First-principles data

Compound, Space group, Case, Method, Remark, Defect formation energy [eV]
Al4As3N, C2, "neutral arsenic monovacancy (VAs) (site 1 of 2), 48-atom simulation cell, with respect to the elemental phases", r2SCAN, doubtful: it includes the strain energy of another functional's geometry, 2.00
Ge2HfO8Sn, Imm2, "neutral tin-on-germanium antisite defect (SnGe) (site 1 of 2), 36-atom simulation cell, with respect to the elemental phases", PBEsol, -, -0.01
Cd2O6Sn3Zn, Cm, "neutral interstitial copper atom (Cu_i), 24-atom simulation cell, with respect to the elemental phases", r2SCAN-L, doubtful: it includes the strain energy of another functional's geometry, 1.56
Ga2La2NiPd3, P3m1, "neutral native palladium interstitial (Pd_i), 32-atom simulation cell, with respect to the elemental phases", r2SCAN, doubtful: a label or description may not fit the structure that was computed, -0.36
In2GaP3, Pmn21, "neutral P-on-In antisite (site 1 of 2), 24-atom cell, from the pure elements", HSE06, doubtful: it includes the strain energy of another functional's geometry, 2.72
SrZn3Ga, I4mm, "neutral O interstitial, 25-atom cell, from the pure elements", WC, doubtful: it includes the strain energy of another functional's geometry, -3.38
W2MoSe2Te4, P3m1, "neutral Te-on-Se antisite (site 1 of 2), 36-atom cell, from the pure elements", HSE06, doubtful: it includes the strain energy of another functional's geometry, 0.60
AlGa3Mg2O8, R3m, "neutral magnesium-on-gallium antisite defect (MgGa), 28-atom simulation cell, with respect to the elemental phases", LDA, doubtful: it includes the strain energy of another functional's geometry, 0.90
HfNi4P2, P42/mnm, "neutral P-on-Ni antisite, 28-atom cell, from the pure elements", AM05, doubtful: it includes the strain energy of another functional's geometry, 1.30
GaRu5Zr4, P4/mmm, "neutral zirconium-on-ruthenium antisite defect (ZrRu) (site 1 of 3), 40-atom simulation cell, with respect to the elemental phases", r2SCAN+SOC, doubtful: it includes the strain energy of another functional's geometry, 3.17
Ca3Cu8Ga3, P-1, "neutral copper-on-calcium antisite defect (CuCa) (15-fold site), 28-atom simulation cell, with respect to the elemental phases", HSE06, doubtful: it includes the strain energy of another functional's geometry, 1.23
SrCoRuGe2, I-4m2, "neutral Ru interstitial, 25-atom cell, from the pure elements", BEEF-vdW, doubtful: it includes the strain energy of another functional's geometry, 2.31
GeSb2Sc2Te7, P-3m1, "neutral interstitial oxygen atom (O_i), 36-atom simulation cell, with respect to the elemental phases", r2SCAN, doubtful: it includes the strain energy of another functional's geometry, -2.75
InSe2Y, R-3m, "neutral yttrium monovacancy (VY), 28-atom simulation cell, with respect to the elemental phases", HSE06, doubtful: it includes the strain energy of another functional's geometry, 7.25
Nb13Au3, Pmmm, "neutral Au vacancy (site 1 of 2), 32-atom cell, Nb-rich", LDA, doubtful: it includes the strain energy of another functional's geometry, 3.65
Pd3Pt, I4/mmm, "neutral interstitial hydrogen atom (H_i), 32-atom cell, Pd-rich growth conditions", SevenNet-l3i5 (machine-learned potential), -, 0.27
Cd2PbSe3, C2/c, "neutral interstitial fluorine atom (F_i), 36-atom simulation cell, with respect to the elemental phases", r2SCAN+SOC, doubtful: it includes the strain energy of another functional's geometry, -1.94
Cr4Mo5, I4/mmm, "neutral chromium monovacancy (VCr), 27-atom cell, Cr-rich growth conditions", PBEsol, doubtful, 2.88
MgAg2AsS4, I-4, "neutral Mg vacancy, 32-atom cell, from the pure elements", HSE06, doubtful: it includes the strain energy of another functional's geometry, 2.13
C3Nb2TaTi, R3m, "neutral carbon monovacancy (VC) (site 3 of 3), 28-atom simulation cell, with respect to the elemental phases", r2SCAN+D3(BJ), -, 0.81
Ga3La2Pt4Sc, P-4m2, "neutral interstitial carbon atom (C_i), 30-atom simulation cell, with respect to the elemental phases", HSE06, doubtful: it includes the strain energy of another functional's geometry, 1.26
CGe4Si7, R3, "neutral silicon monovacancy (VSi) (site 5 of 5), 24-atom simulation cell, with respect to the elemental phases", LDA, doubtful: it includes the strain energy of another functional's geometry, 1.93
Al3GaMg2O8, R3m, "neutral magnesium monovacancy (VMg) (6-fold site), 56-atom simulation cell, with respect to the elemental phases", r2SCAN+rVV10, doubtful: it includes the strain energy of another functional's geometry, 9.49
Au4RhY5, P4/mmm, "neutral yttrium-on-gold antisite defect (YAu) (8-fold site), 40-atom simulation cell, with respect to the elemental phases", PBEsol, -, 2.82
Ba3OSi, Imma, "neutral barium monovacancy (VBa) (site 1 of 2), 30-atom simulation cell, with respect to the elemental phases", r2SCAN+rVV10, -, 2.21
Nb2Ni3Rh3, Pmmm, "neutral rhodium-on-nickel antisite defect (RhNi) (next to 4 Nb, 2 Ni and 6 Rh), 32-atom simulation cell, with respect to the elemental phases", r2SCAN, -, -0.24
Ga7P4As2Sb, Cm, "neutral Ga vacancy (site 2 of 7), 42-atom cell, from the pure elements", r2SCAN, -, 4.01
In4Ga3P7, Cm, "neutral Ga vacancy (site 2 of 3), 42-atom cell, from the pure elements", r2SCAN, -, 4.77
Cu3VSe2Te2, Cmm2, "neutral Cu-on-Te antisite, 32-atom cell, from the pure elements", HSE06, doubtful: it includes the strain energy of another functional's geometry, 2.91
Hf2S5Se3Ti2, Pm, "neutral interstitial copper atom (Cu_i), 24-atom simulation cell, with respect to the elemental phases", optB88-vdW, doubtful: it includes the strain energy of another functional's geometry, 0.27
ordered Sn0.3125Ge0.375Si0.3125, P3m1, "neutral tin monovacancy (VSn) (next to 3 Ge and 1 Si), 64-atom simulation cell, with respect to the elemental phases", BEEF-vdW, doubtful: it includes the strain energy of another functional's geometry, 1.42
CoFe6Ni, R-3m, "neutral iron monovacancy (VFe) (next to 1 Co, 4 Fe and 3 Ni), 32-atom simulation cell, with respect to the elemental phases", r2SCAN, -, 2.16